When In₂Cu₆Sc₂Ba₃O₅ (space group No. 25) is calculated with PBEsol, the ΔEf is -1.6 eV/atom. When WTa₂SeS₅ (space group No. 8) is calculated with r²SCAN+D4, the ΔEf is -1.1 eV/atom.